DFT results

We ran r2SCAN+rVV10 shifted to the HSE06 gap on C₁₃H₄O₂S₅ [P1̄] and found that its computed E_onset − Eg is 0.23 eV, its direct absorption edge (α = 10 μm⁻¹) is 2.48 eV, its 589 nm absorption coefficient due to k-conserving transitions is 4.7 per μm and its η_max of an ideal 0.5 μm thick solar cell (direct transitions only) is 26.1 %. When GaInCuAgTe₄ [I4̄] is calculated with r2SCAN+rVV10 shifted to the HSE06 gap, the computed E_onset − Eg is 0.08 eV, the direct absorption edge (α = 10 μm⁻¹) is 2.06 eV, the 589 nm absorption coefficient due to k-conserving transitions is 11 per μm and the η_max of an ideal 0.5 μm thick solar cell (direct transitions only) is 30.3 %. We ran r2SCAN+rVV10 shifted to the HSE06 gap on TiCs₂Te₃ [Cmcm] and found that its computed E_onset − Eg is 0.00 eV, its direct absorption edge (α = 10 μm⁻¹) is 1.21 eV, its 589 nm absorption coefficient due to k-conserving transitions is 11 per μm and its η_max of an ideal 0.5 μm thick solar cell (direct transitions only) is 33.0 %. When Rb2KWS4 [I-4] is calculated with r2SCAN+rVV10 shifted to the HSE06 gap, the computed E_onset − Eg is 0.91 eV, the direct absorption edge (α = 10 μm⁻¹) is 1.85 eV, the 589 nm absorption coefficient due to k-conserving transitions is 5.2 per μm and the η_max of an ideal 0.5 μm thick solar cell (direct transitions only) is 12.4 %. When RbAg2SbS4 [I-42m] is calculated with r2SCAN+rVV10 shifted to the HSE06 gap, the computed E_onset − Eg is 1.10 eV, the direct absorption edge (α = 10 μm⁻¹) is 2.69 eV, the 589 nm absorption coefficient due to k-conserving transitions is 0.00 per μm and the η_max of an ideal 0.5 μm thick solar cell (direct transitions only) is 6.2 %. When FrAsSe3 [P21] is calculated with r2SCAN+rVV10 shifted to the HSE06 gap, the computed E_onset − Eg is 0.01 eV, the direct absorption edge (α = 10 μm⁻¹) is 2.42 eV, the 589 nm absorption coefficient due to k-conserving transitions is 0.00 per μm and the η_max of an ideal 0.5 μm thick solar cell (direct transitions only) is 19.0 %. We ran r2SCAN+rVV10 shifted to the HSE06 gap on KCeGaS4 [P21/m] and found that its computed E_onset − Eg is 0.01 eV, its direct absorption edge (α = 10 μm⁻¹) is 1.82 eV, its 589 nm absorption coefficient due to k-conserving transitions is 17 per μm and its η_max of an ideal 0.5 μm thick solar cell (direct transitions only) is 32.6 %. We ran r2SCAN shifted to the HSE06 gap on PbScRb [P4/nmm] and found that its computed E_onset − Eg is 0.05 eV, its direct absorption edge (α = 10 μm⁻¹) is 1.41 eV, its 589 nm absorption coefficient due to k-conserving transitions is 28 per μm and its η_max of an ideal 0.5 μm thick solar cell (direct transitions only) is 31.5 %. When BiLi₂CsI₆ [R3̄] is calculated with r2SCAN shifted to the HSE06 gap + spin-orbit coupling, the computed E_onset − Eg is 0.09 eV, the direct absorption edge (α = 10 μm⁻¹) is 2.66 eV, the 589 nm absorption coefficient due to k-conserving transitions is 0.00 per μm and the η_max of an ideal 0.5 μm thick solar cell (direct transitions only) is 9.9 %. When LaCuPBr [R-3m] is calculated with r2SCAN+rVV10 shifted to the HSE06 gap, the computed E_onset − Eg is 0.36 eV, the direct absorption edge (α = 10 μm⁻¹) is 2.22 eV, the 589 nm absorption coefficient due to k-conserving transitions is 6.7 per μm and the η_max of an ideal 0.5 μm thick solar cell (direct transitions only) is 20.3 %. We ran r2SCAN+U shifted to the HSE06 gap on Mo₂Dy₂O₇ [I4₁/a] (remark: 4f levels left out) and found that its computed E_onset − Eg is 0.53 eV, its direct absorption edge (α = 10 μm⁻¹) is 2.04 eV, its 589 nm absorption coefficient due to k-conserving transitions is 12 per μm and its η_max of an ideal 0.5 μm thick solar cell (direct transitions only) is 17.4 %. When MgTi8O16 [P1] is calculated with r2SCAN+U shifted to the HSE06 gap, the computed E_onset − Eg is 0.13 eV, the direct absorption edge (α = 10 μm⁻¹) is 1.49 eV, the 589 nm absorption coefficient due to k-conserving transitions is 11 per μm and the η_max of an ideal 0.5 μm thick solar cell (direct transitions only) is 28.4 %. When C₆H₄Cl₂CuN₂S [P2₁/m] is calculated with r2SCAN+rVV10 shifted to the HSE06 gap, the computed E_onset − Eg is 0.23 eV, the direct absorption edge (α = 10 μm⁻¹) is 3.92 eV, the 589 nm absorption coefficient due to k-conserving transitions is 0.00 per μm and the η_max of an ideal 0.5 μm thick solar cell (direct transitions only) is 7.3 %. When KCuSbCl6 [P1] is calculated with r2SCAN+rVV10 shifted to the HSE06 gap, the computed E_onset − Eg is 0.02 eV, the direct absorption edge (α = 10 μm⁻¹) is 4.99 eV, the 589 nm absorption coefficient due to k-conserving transitions is 0.00 per μm and the η_max of an ideal 0.5 μm thick solar cell (direct transitions only) is 11.6 %. We ran r2SCAN shifted to the HSE06 gap on monoclinic Cu₂SiS₃ and found that its computed E_onset − Eg is 0.12 eV, its direct absorption edge (α = 10 μm⁻¹) is 2.88 eV, its 589 nm absorption coefficient due to k-conserving transitions is 0.00 per μm and its η_max of an ideal 0.5 μm thick solar cell (direct transitions only) is 11.2 %. When RuBi₂AgO₆ [R3] is calculated with r2SCAN shifted to the HSE06 gap, the computed E_onset − Eg is 0.08 eV, the direct absorption edge (α = 10 μm⁻¹) is 1.85 eV, the 589 nm absorption coefficient due to k-conserving transitions is 30 per μm and the η_max of an ideal 0.5 μm thick solar cell (direct transitions only) is 26.3 %.